Computed values

| Crystal | Symmetry | Theory | Remark | Mixing enthalpy with respect to R3m Cs₃PS₃ and R3m Cs₃PSe₃ [meV per atom] |
|---|---|---|---|---|
| Cs₃PSe₂S | Cm | SCAN+rVV10 | doubtful: it includes the strain energy of another functional's geometry | 4.558 |